Crystal  Case  Theory  Remark  log10 of the uptake rate ratio of Mo(110) to TiO2 at 150 °C  log10 of the uptake rate ratio of Mo(110) to TiO2 at 250 °C  log10 of the uptake rate ratio of Mo(110) to TiO2 at 350 °C
bare Mo(110) surface relative to amorphous TiO2 with 4.1 OH nm⁻²  initial uptake of tetrakis(dimethylamido)molybdenum with no inhibitor, precursor at 10 Pa  transition-state theory on rev-vdW-DF2//r2SCAN+rVV10 (no better than guessing on published processes)  this method missed its lab check on sticking probabilities; first steps on ideal surfaces, not a film's selectivity; one patch of a glass that a learned potential made; this approach missed its lab check on selectivity; uptake on Mo(110) may be too high; uptake on TiO2 may be too high  0.0  0.0  0.0